crystal & symmetry & system & functional & net spin moment [μ_B/atom] \\
\hline
Co2PtNi & P4/mmm & -2.4% biaxial strain in the (001) plane & GGA-PBEsol & 1.12 \\